Simulation summary

Si(100)-(2×1), with one Cl on each dimer atom, one impact of a neutral 50 eV Ar atom, incident at 55° from the normal, on a line that passes 0.91 Å from Cl 1.9 Å above the top and 1.65 Å from Si 1.2 Å below the top, slab at 0 K, depths below the host's highest atom, negative above it
functional: r2SCAN molecular dynamics
remark: one trajectory, not a mean
distance from the projectile to its nearest atom (at 25.9 fs): 2.50 Å
distance from the projectile to its nearest atom (at 30.2 fs): 1.94 Å
distance from the projectile to its nearest atom (at 37 fs): 1.51 Å
distance from the projectile to its nearest atom (at 70.9 fs): 2.07 Å
distance from the projectile to its nearest atom (at 131.6 fs): 2.61 Å
distance from the projectile to its nearest atom (at 210.2 fs): 2.89 Å

H_i near the HfO2/SiO2/Si0.75Ge0.25(001) interface (Si0.75Ge0.25 strained to Si), 0.0 Å into the Si0.75Ge0.25 from interface 1, the upper (001) face of Si0.75Ge0.25 against SiO2, bonded to 1 Ge + 1 Si at charge +1, bonded to 1 Si at charge -1
functional: HSE06 hybrid DFT
remark: one site in one model
net spin moment (charge state -1): 0.00 μB
length of the H atom's shortest bond, to Si (charge state -1): 1.545 Å
intrinsic atomic orbital (IAO) charge of the H atom (charge state -1): -0.22 e

hafnium on the silicon site near the HfO2/silicon(001) interface, 8.1 Å into the Si from interface 2, the lower (001) face of Si against HfO2, at a site bonded to 4 Si, Fermi level at the VBM of Si, against hcp Hf and Si
functional: r2SCAN meta-GGA
remark: one site in one model; not checked against measurements
formation energy (charge 0): 2.33 eV

amorphous CaMgSi2O6, reaction Si-O + NH3 → Si-NH2 + H-O of one molecule with one Si-O bond, at one 1.68 Å bond picked as typical, with the attacked Si bonded to 4 O, and the leaving O to 2 Si and 1 Ca at angles of 89° and 124° to the bond, in the product
functional: r2SCAN+rVV10
remark: a learned potential made the glass; other bonds change too
Bader charge of the attacked Si: 3.18 e
Bader charge of the leaving O: -1.47 e
Bader charge of the molecule's N: -1.67 e
Bader charge of the transferred H: 0.62 e

hydroxylated h-La2O3(0001) (10.0 OH nm⁻²), band of the bend of OH bonded to three La (mixed with the antisymmetric La-O stretch of O bonded to Hf and three La; skeletal bend at La bonded to eight O; the 4th highest in wavenumber of 4 such; one mode per cell) at the reacting site before the step O-H* + O-HfCl3* → (O)2HfCl2* + HCl (earlier: HfCl4 binds at O-H and loses Cl as HCl), lateral cell size 1.2 nm²
functional: DFT (PBEsol)
remark: not checked against measurements; one of several forms of this termination; less sure, as it couples to atoms that were held; rough, from few k-points
infrared intensity (per cell, summed over both in-plane directions): 48 km/mol

splitting of adsorbed TaI5 into adsorbed TaI4 and one iodine adatom on Al-terminated Al3Ta(110) with aluminum predeposited at an areal density of 17.2 atoms/nm², simulation cell of 1.4 nm² in the surface plane
functional: rev-vdW-DF2
remark: this method missed its lab check on clean surfaces' barriers; the surface itself rearranges
activation barrier from the adsorbed reactant: 0.17 eV

H interstitial in amorphous Sn-Zn-O (Sn:Zn = 1:2), structure 6, 154 atoms per cell
functional: r2SCAN + transition-state theory
remark: a learned potential made the glass; not checked against measurements
ratio of the proton's diffusivity to the deuteron's (at 100 °C): 3.0
ratio of the proton's diffusivity to the deuteron's (at 200 °C): 2.3
ratio of the proton's diffusivity to the deuteron's (at 300 °C): 2.0
ratio of the proton's diffusivity to the deuteron's (at 400 °C): 1.8

monoclinic hafnium(IV) oxide, carbon–niobium complex (C_O–Nb_Hf), charge -2, spin 1/2, on the O site with 4 Hf at a mean 2.20 Å, about C1 symmetry, nucleus: Hf with 7 O at 2.05 to 2.27 Å, 3.43 Å from the atom with the most spin
functional: HSE06 hybrid DFT
remark: hardly checked against measurements for such a metal; the isotropic part lacks core polarization
isotropic ¹⁷⁷Hf hyperfine coupling a: 9.90 MHz
axial ¹⁷⁷Hf hyperfine coupling b (A∥ = a + 2b): -0.22 MHz

InGaZnO4 in the amorphous phase, Zn atom (bonded to 5 O; 3.57 Å from the defect) at an O vacancy holding one H (charge -1; as H on metal; the missing O was bonded to 3 In and 1 Zn; nearest metals In at 2.1 Å, In at 2.1 Å, In at 2.4 Å, Zn at 2.4 Å and Zn at 3.0 Å)
functional: r2SCAN meta-GGA
remark: not checked against measurements; a learned potential made the glass; it may ionize in a larger cell; metals trap two of the electrons, and in HSE06 such forms are almost never as stable as charge +1; without the cell's charged background, about 0.2 eV higher per unit of positive charge; with the core hole its sign may differ
initial-state Zn 1s binding-energy shift (relative to its element's mean in the defect-free film): 0.19 eV
initial-state Zn 1s binding-energy shift (relative to the same atom without the defect): 0.03 eV

slab model of the orthorhombic Pca21 ZrO2 (001) surface (free-standing, 6 cation layers), polar axis ∥ c, per 1×2 cell of 53 Å²: 2 OH⁻ on the positive face, 2 H⁺ on the negative face, 2 Sm-for-Zr substitutions, 1 O vacancy, with Sm in the surface cation layer at the negative end of the polarization
functional: PBEsol on r2SCAN+rVV10 geometries
remark: not checked against measurements; sensitive to the arrangement of H
change on doping in the vacuum-level step (polarization's positive face minus polarization's negative face): -0.10 eV

zinc-blende aluminium antimonide, platinum replacing aluminum
functional: r2SCAN+rVV10 with HSE06 band edges
highest stable charge: 1 e
lowest stable charge: -2 e

polar orthorhombic (Pca21) ZrO2 with Ge on 3.12% of the cation sites and Ti on 3.12% of the cation sites, stress-free, one quasi-random Zr30GeTiO64 cell, uniform polarization reversal through the tetragonal structure
functional: DFT (PBEsol)
remark: not checked against measurements
switching barrier: 27.4 meV per formula unit
energy of the reversed state relative to the start, with the dopants left in place: 3.6 meV per formula unit
spontaneous polarization (half the charge switched along c): 49.5 μC/cm²

In-Zn-O in the amorphous phase (In:Zn at. ratio 1:1), O atom (bonded to 1 In and 3 Zn at 1.95 to 2.14 Å), quenched, defect-free, sample ID 7
functional: r2SCAN with semicore states
remark: such values missed their lab check; a learned potential made the glass
quadrupole coupling C_Q of ¹⁷O: -2.99 MHz

bare β-Si3N4 (0001) surface, F atom (bonded to Si of the surface; F-surface Si 1.59 Å; one of 3 alike) of reacted SF6 (split into F2S (on N) and 4 × F (on Si)), adsorbed at an areal density of 0.67/nm²
functional: r2SCAN ΔSCF on r2SCAN+rVV10 geometries
remark: its lab check passed, but had no case like this; the surface is metastable, as it has a lower form; other products may be lower
core-level F 1s binding energy (from the vacuum level of the adsorbate-free surface, calibrated to one measured line): 691.52 eV

gaseous W(CO)5(PMe3), name: pentacarbonyl(trimethylphosphine)tungsten
functional: B2GP-PLYP-D3(BJ)//ωB97X-D3(BJ)
remark: not checked against measurements
vertical ionization energy: 7.74 eV
adiabatic ionization energy: 7.62 eV

α-quartz SiO2(0001) with 9.7 geminal silanols per nm², then modified (added HCl: 4.2 per nm²), recoil ejection of H2O from the surface, kick along the outward normal to the group H2O as a whole, which has 1 O-Si bond to the surface and whose O lies 3.30 Å below the highest atom, 1.44 nm² cell at 0 K
functional: r2SCAN molecular dynamics
remark: not checked against measurements
outward kinetic energy left to the H2O once it has escaped (estimated after a recoil of 7.402 eV): 0.79 eV
outward kinetic energy left to the H2O once it has escaped (estimated after a recoil of 7.809 eV): 0.86 eV
outward kinetic energy left to the H2O once it has escaped (estimated after a recoil of 8.238 eV): 0.56 eV